We ran rev-vdW-DF2 on the band of the in-plane vibration of H bonded to three Mo (mixed with the up-and-down vibration of H bonded to three Mo; the higher in wavenumber of 2 such; one mode per cell) at the reacting site after the step SiHMe3 → SiMe3* + H* on bare Mo(110) (1.1 nm² cell) (remark: not checked against measurements; the product may have lower forms) and found that its per-cell infrared absorption intensity for light polarized normal to the surface is 0.5 km/mol. When an ordered monolayer of C6H6O (R-OH → RO* + ½ H2, R = phenyl) on bare Ir(111) (5.24 molecules per nm², 2 per cell) is calculated with BEEF-vdW on rev-vdW-DF2 geometries (remark: this kind of calculation missed its lab check; such changes were mostly too negative), the work function shift ΔΦ on coating is -1.36 eV.